missing O atom with 2 F atoms added, near the boundary of amorphous HfO2 on amorphous In2O3 (a-HfO2 side of interface 1, d = 5.4 Å) was studied in HSE06 hybrid DFT (remark: one site in one model; a nearby site is lower; a lower state of another sort isn't counted; a lower structure may be missing; not checked against measurements), where its binding energy (positive if bound) relative to 2 separate atoms of interstitial F 5.1 Å into the amorphous HfO2 (Fermi level at the VBM of amorphous In2O3) equals 4.00 eV, its binding energy (positive if bound) relative to 2 separate atoms of interstitial F 5.1 Å into the amorphous HfO2 (Fermi level at mid-gap of amorphous In2O3) equals 4.00 eV and its binding energy (positive if bound) relative to 2 separate atoms of interstitial F 5.1 Å into the amorphous HfO2 (Fermi level at the CBM of amorphous In2O3) equals 4.00 eV.